Compound; Space group; Case; Functional; Conduction-band deformation potential [eV]
ordered In₀.₅Ga₀.₅Te; R3m, #160; temperature: 600, bands: hse06, carriers: electrons, doping: 19; strained cells' levels (r2SCAN, without spin-orbit coupling); 1.9
W7MoTe16; P-6m2; temperature: 900, bands: hse06, carriers: electrons, doping: 19; strained cells' levels (r2SCAN, without spin-orbit coupling); 1.9
Ag2MgGeTe4; I-4; temperature: 900, bands: hse06, carriers: electrons, doping: 19; strained cells' levels (r2SCAN, without spin-orbit coupling); 3.0
ordered Mg₀.₂₅Hg₀.₇₅As₄; P1, #1; temperature: 600, bands: hse06, carriers: electrons, doping: 19; strained cells' levels (r2SCAN, without spin-orbit coupling); 1.2
Tl2Ni2O7; Fd-3m; temperature: 900, bands: hse06, carriers: electrons, doping: 19; strained cells' levels (r2SCAN, without spin-orbit coupling); 3.1
Ag2ZnGeSe4; I-4; temperature: 600, bands: hse06, carriers: electrons, doping: 19; strained cells' levels (r2SCAN, without spin-orbit coupling); 5.1
ordered Sn₀.₅Ge₀.₅S; P2₁/m, #11; -; strained cells' levels (r2SCAN, without spin-orbit coupling); 2.3
Cd₂Te₃O₈; P1, #1; -; strained cells' levels (r2SCAN, without spin-orbit coupling); 1.4
beta-V₂O₅; -; temperature: 900, bands: hse06, carriers: electrons, doping: 19; strained cells' levels (r2SCAN, without spin-orbit coupling); 0.9
Sr₃SnI₂; C2/m, #12; temperature: 900, bands: hse06, carriers: electrons, doping: 19; strained cells' levels (r2SCAN, without spin-orbit coupling); 2.9
Pb₃(AsO₄)₂; P2₁/c, #14; temperature: 900, bands: hse06, carriers: electrons, doping: 19; strained cells' levels (r2SCAN, without spin-orbit coupling); 2.1
AuInGeTe4; I-4; temperature: 900, bands: hse06, carriers: electrons, doping: 19; strained cells' levels (r2SCAN, without spin-orbit coupling); 3.8
Te₃S; P3₁21, #152; temperature: 600, bands: hse06, carriers: electrons, doping: 19; strained cells' levels (r2SCAN, without spin-orbit coupling); 2.0
wurtzite GaP; P63mc; temperature: 900, bands: hse06, carriers: electrons, doping: 19; strained cells' levels (r2SCAN, without spin-orbit coupling); 5.0
Cu₄TiSe₄; P4̄3m, #215; temperature: 300, bands: hse06, carriers: electrons, doping: 19; strained cells' levels (r2SCAN, without spin-orbit coupling); 2.4
BaCu2GeSe4; P3121; -; strained cells' levels (r2SCAN, without spin-orbit coupling); 5.0